Calculated properties

Pd at the Σ3 (111)[1-10] symmetric tilt grain boundary in bcc Mo, one solute atom per 0.69 nm²; DFT-PBEsol (remark: the same calculation in r2SCAN missed its lab check); segregation energy from a substitutional site in bulk Mo (negative if bound) (most stable site): -1.20 eV